First-principles data

Formula; Space group; Case; Functional; Remark; Surface energy γ [J m⁻²]
Cd2SSe; P3m1; (11-20) surface, 4.2 Å film; LDA; -; 0.4
trigonal ordered Mg0.5Zn0.5O; P3m1, #156; (11-20) face, 6.6 Å film; PBE; -; 1.1
B1 ZrN; -; (001) face, 4.6 Å film; PBEsol; -; 1.6
rhombohedral ordered SnS0.5Te0.5; R-3m, #166; (11-20) face, 6.4 Å film; PET-OMAD-S (machine-learned potential); -; 0.5
tetragonal NbHf4C5; I4/mmm, #139; (110) face, 4.6 Å film; rev-vdW-DF2; doubtful: it includes the strain energy of another functional's geometry; 2.2
L12 Fe3Pt; Pm-3m; (111) surface, 6.4 Å film; PET-OMat-S (machine-learned potential); -; 2.0
hexagonal ZrAl; P-6m2, #187; (11-20) face, 7.7 Å film; SevenNet-0 (machine-learned potential); -; 1.5
tetragonal ordered PbS0.5Se0.5; P4/mmm, #123; (110) face, 12.0 Å film; PET-OMAD-S (machine-learned potential); -; 0.2